Calculated properties

r²SCAN predicts that Ba4Sr2Bi2O11 (space group I4/m) has a formation enthalpy of -2.3 eV/atom.
r²SCAN predicts that TlBiF6 (space group Amm2) has a formation enthalpy of -2.3 eV/atom.
r²SCAN predicts that ZrCu (space group Pm-3m) (no spin) has a mass per unit volume of 7.46 g/cm^3, a cohesion energy of 4.88 eV/atom and a N(EF) of 1.52 per eV per atom. Measurements on ZrCu (amorphous) find a density of 7.3 g/cm³.
PBEsol+U+V (U and V by linear response) gives Li2NiFe2O5 (space group C2/m) (element: Fe) a maximum local magnetic moment (PBEsol+U+V) of 3.94 μB.
r²SCAN gives CuFe3TiS4 (space group P-43m) a mass per unit volume of 4.28 g/cm^3 and a cohesion energy of 4.46 eV/atom.
G0W0 with spin-orbit coupling predicts that Ca5Ga2As6 (space group Pbam) has a calculated VBM–CBM gap of 0.9 eV.
r²SCAN gives TlCuCdS2 (space group I-4m2) a mass per unit volume of 6.60 g/cm^3 and a cohesion energy of 3.01 eV/atom.
HSE gives c-Na3PSe4 a calculated VBM–CBM gap of 2.0 eV.
r²SCAN gives TaGa4 (space group Im-3m) a mass per unit volume of 7.03 g/cm^3, a formation energy ΔEcp relative to the most competing phases of 197 meV atom⁻¹, a cohesion energy of 3.83 eV/atom and a N(EF) of 0.69 per eV per atom.
a learned potential, on a structure that the potential relaxed and DFT didn't gives Na3Co4Ge4 (space group I-43m) a volume after relaxation with a machine-learning interatomic potential instead of DFT of 16.88 Å³ per atom, an E_f (MLIP energy and geometry, not DFT-relaxed) of -0.131 eV/atom and a ML-potential decomposition energy (negative if stable, structure relaxed by the potential and not by DFT) of 35 meV atom⁻¹.
HSE predicts that CsSO3F (space group R3m) has a calculated VBM–CBM gap of 6.8 eV.
r²SCAN+U predicts that Cs7Co2O6(O2)2 (space group Cm) has a formation enthalpy of -1.3 eV/atom.